Simulation summary

* La5PdSn2 [I4/mmm]: GGA-PBEsol (remark: doubtful: the cell and its end members may not have kept one structure) mixing enthalpy with respect to Pm-3m Pd3Sn and Pm-3m La3Sn 12.82 meV atom⁻¹